Computed values

r²SCAN on r²SCAN+rVV10 geometries predicts that a surface O atom (bonded to 3 Hf, and to Si of the adsorbate; 1.4 Å below the adsorbate-free surface's top heavy atom) beside the adsorbed product of the step O-SiH2(NEt2)* + H2O → O-SiH2(OH)* + HNEt2 (earlier: SiH2(NEt2)2 binds at O-H and loses NEt2 as HNEt2) on OH-terminated m-HfO2(-111) (terminal OH: 2.3 nm⁻², bridging OH: 2.3 nm⁻²) (adsorbate coverage of 0.76 per nm²) (remark: the product may have lower forms) has a Bader charge of O (ground state) of -1.48 e and a Bader charge of O (with the core hole, counting its charge) of -0.89 e.

DFT-r2SCAN predicts that the zirconium–oxygen complex (Zr_In–O_i) in bixbyite In2O3 (-1 charge state, on the indium site with 6 oxygen neighbors between 2.13 and 2.23 Å) has a Bader charge of O (one atom 1.0 Å from the defect's centre) of -1.27 e, a Bader charge of O (mean over 3 atoms 2.1 Å from the defect's centre) of -1.31 e, a Bader charge of O (one atom 2.7 Å from the defect's centre) of -1.33 e, a Bader charge of In (mean over 3 atoms 2.8 Å from the defect's centre) of 1.96 e, a Bader charge of O (one atom 3.0 Å from the defect's centre) of -1.32 e and a Bader charge of O (one atom 3.2 Å from the defect's centre) of -1.28 e.

DFT-r2SCAN gives an O atom (bonded to 1 W at 1.96 Å and 2 Hf at 2.04 to 2.36 Å; 2.4 Å from the defect's centre; 2.2 Å into the monoclinic HfO2(010) from the electrode's outer plane) at interstitial O (1.3 Å outside the electrode's outer plane) in a stack of W(110)/m-HfO2(010)/W(110) (+5.6 O/nm²) (remark: one small model of the interface) a Bader charge of O (ground state) of -1.24 e and a gain of electrons on the atom with a core hole (in the bands within about 1 eV of the Fermi level) of 0.00.

r²SCAN on r²SCAN+rVV10 geometries gives a surface O atom (bonded to H and Zn; accepting an H bond from O; 0.6 Å above the adsorbate-free surface's top heavy atom) beside the adsorbed product of the step O-SnMe3* + H2O → O-SnMe2(OH)* + CH4 (earlier: SnMe4 binds at O-H and loses Me as CH4) on hydroxylated wz-ZnO(0001) (5.6 μ-OH nm⁻²) (adsorbate coverage of 0.92 per nm²) (remark: the slab has an unscreened polarization field; the product may have lower forms) a Bader charge of O (ground state) of -1.29 e and a Bader charge of O (with the core hole, counting its charge) of -0.80 e.

r²SCAN on r²SCAN+rVV10 geometries gives an O atom (bonded to S, and to W of the surface) of intact adsorbed MeSO3H on pristine tungsten (110) substrate (adsorbate coverage of 0.88 per nm²) (remark: at best metastable, as a reacted form is lower) a Bader charge of O (ground state) of -1.37 e, a Bader charge of O (with the core hole, counting its charge) of -0.81 e and an adsorbate's gain of Bader electrons with the core hole (which overstates the charge transfer) of 0.35.

r²SCAN on r²SCAN+rVV10 geometries gives an O atom (bonded to C, and to Pt of the surface) of intact adsorbed acetic acid on bare Pt(111) (coverage 0.94 per nm²) a Bader charge of O (ground state) of -1.13 e, a Bader charge of O (with the core hole, counting its charge) of -0.71 e and an adsorbate's gain of Bader electrons with the core hole (which overstates the charge transfer) of 0.51.

DFT-r2SCAN predicts that Bi on Al's site in rhombohedral LaAlO3 (R-3c) (charge 0) has a Bader charge of O (mean over 6 atoms 2.2 Å from the defect's centre) of -1.45 e, a Bader charge of La (one atom 3.3 Å from the defect's centre) of 2.10 e, a Bader charge of La (mean over 6 atoms 3.4 Å from the defect's centre) of 2.14 e, a Bader charge of La (one atom 3.5 Å from the defect's centre) of 2.15 e, a Bader charge of Al (mean over 3 atoms 3.8 Å from the defect's centre) of 2.51 e and a Bader charge of O (mean over 2 atoms 4.6 Å from the defect's centre) of -1.53 e.

r²SCAN on r²SCAN+rVV10 geometries gives an O atom (in C5HF6O2; bonded to C, and to Y of the surface; one of 2 alike) of reacted hexafluoroacetylacetone (enol) (split into C5HF6O2 (on Y) and H (on O)) on surface-hydroxylated bixbyite-structured Y2O3(111) bearing 3.1 bridge-bonded OH per nm² (adsorbate coverage of 0.52 per nm²) (remark: other products may be lower) a Bader charge of O (ground state) of -1.22 e and a range of the initial-state O 1s shifts over the like atoms (highest less lowest) of 0.09 eV.

DFT-r2SCAN gives the titanium–oxygen complex (Ti_Zr–O_i) in monoclinic O2Zr (P21/c) (net charge +2 e) a Bader charge of O (one atom 3.5 Å from the defect's centre) of -1.35 e, a Bader charge of Zr (one atom 3.6 Å from the defect's centre) of 2.66 e, a Bader charge of Zr (one atom 3.8 Å from the defect's centre) of 2.68 e and a Bader charge of O (one atom 3.8 Å from the defect's centre) of -1.35 e.

r²SCAN on r²SCAN+rVV10 geometries gives an O atom (in C2H3O2; bonded to C, and to Ta of the surface) of reacted acetic acid (split into C2H3O2 (on Ta) and H (on O)) on Ta2O5 (amorphous, 4.7 surface OH per nm²) (adsorbate coverage of 0.79 per nm²) (remark: one small patch, and a learned potential made the glass; the surface is metastable, as it has a lower form; other products may be lower) a Bader charge of O (ground state) of -1.25 e, a Bader charge of O (with the core hole, counting its charge) of -0.73 e and an adsorbate's gain of Bader electrons with the core hole (which overstates the charge transfer) of 0.25.

r²SCAN on r²SCAN+rVV10 geometries predicts that an O atom (in C8H24GeO2SbSi2; bonded to C and Ge; accepting an H bond from O; one of 2 alike) of the adsorbed product of the step O-Ge(OMe)3* + Sb(SiMe3)3 → O-Ge(OMe)2(Sb(SiMe3)2)* + SiMe3(OMe) (earlier: Ge(OMe)4 binds at O-H and loses OMe as MeOH) on low-cristobalite SiO2 (101) facet terminated by single silanols at 4.9/nm² (adsorbate coverage of 0.61 per nm²) (remark: the product may have lower forms; less sure, as electrons probably drifted into a level that the hole pulls down) has a Bader charge of O (with the core hole, counting its charge) of -0.70 e and an adsorbate's gain of Bader electrons with the core hole (which overstates the charge transfer) of 0.12.

r²SCAN on r²SCAN+rVV10 geometries predicts that a surface O atom (bonded to H and 2 Al, and to Zr of the adsorbate; donating an H bond to O; 0.1 Å above the adsorbate-free surface's top heavy atom) beside the adsorbed product of the step O-H* + Zr(NEtMe)4 → O-Zr(NEtMe)3* + HNEtMe on hydroxyl-covered (0001) face of alpha-Al2O3 bearing 15.3 bridged OH groups per square nanometre (adsorbate coverage of 0.73 per nm²) (remark: the product may have lower forms) has a Bader charge of O (ground state) of -1.49 e and a Bader charge of O (with the core hole, counting its charge) of -0.92 e.

r²SCAN on r²SCAN+rVV10 geometries gives an O atom (bonded to Mo; accepting an H bond from N; one of 2 alike) of intact adsorbed MoO2Cl2 on AlN(10-10) fully covered with Al-NH2 and N-H groups (one NH2 per top Al, one H per top N) (adsorbate coverage of 1.08 per nm²) a Bader charge of O (ground state) of -0.89 e and a range of the initial-state O 1s shifts over the like atoms (highest less lowest) of 0.10 eV.

DFT-r2SCAN gives the lithium–scandium complex (Li_Mg–Sc_Mg) in rock salt MgO (charge 0, atom: O with 1 Sc at 2.06 Å, 4 Mg at 2.07 to 2.12 Å and 1 Li at 2.24 Å, 2.1 Å from the defect) a Bader charge of O (ground state) of -1.58 e and a change in the Bader charge of O (from the perfect crystal) of 0.09 e.

DFT-r2SCAN gives the lanthanum–hydrogen complex (La_Hf–H_i) in ordered Hf0.5Zr0.5O2 (Pc) (-2 charge state, polar o-phase, Hf and Zr ordered on alternate (001) planes) a Bader charge of O (one atom 2.0 Å from the defect's centre) of -1.33 e, a Bader charge of O (one atom 2.1 Å from the defect's centre) of -1.31 e, a Bader charge of O (mean over 2 atoms 2.4 Å from the defect's centre) of -1.33 e, a Bader charge of Zr (one atom 2.6 Å from the defect's centre) of 2.59 e, a Bader charge of Hf (one atom 2.7 Å from the defect's centre) of 2.61 e and a Bader charge of O (one atom 2.9 Å from the defect's centre) of -1.33 e.

r²SCAN on r²SCAN+rVV10 geometries gives a surface O atom (bonded to H and Ge, and to Zn of the adsorbate; 0.1 Å below the adsorbate-free surface's top heavy atom) beside the adsorbed product of the step O-H* + ZnEt2 → O-ZnEt* + C2H6 on dimerized Ge(100) (2×1) fully covered by OH/H pairs, one per dimer, with the OH groups in line along one side of the row (adsorbate coverage of 0.78 per nm²) (remark: the product may have lower forms) a Bader charge of O (ground state) of -1.26 e and a Bader charge of O (with the core hole, counting its charge) of -0.80 e.